Computed values

Task: estimate the ωB97M-V//ωB97X-D3(BJ) result for gaseous LaCl3(OMe2) (name: trichloro(dimethyl ether)lanthanum).
Answer: proportion of Cl 3p character in the vertically ionised molecular orbital 96 % and RMS radius of the orbital vacated by vertical ionization 2.8 Å

Task: estimate the ωB97M-V//ωB97X-D3(BJ) result for gaseous MoCl6 (name: molybdenum hexachloride).
Answer: proportion of Cl 3p character in the vertically ionised molecular orbital 100 % and RMS radius of the orbital vacated by vertical ionization 2.2 Å